Calculated properties

- FeCoP in P-62m, #189: r2SCAN meta-GGA magnetisation μ_0M 0.76 T, spin polarization at the Fermi level -41 %
- Ti₁₀AlSb₅ in I422, #97: r2SCAN meta-GGA magnetisation μ_0M 0.037 T, spin polarization at the Fermi level 5 %
- RbK₂PuI₆ in R3, #146: r2SCAN+rVV10 magnetisation μ_0M 0.12 T
- Al2Am6SiS14 in P3: r2SCAN meta-GGA magnetisation μ_0M 0.83 T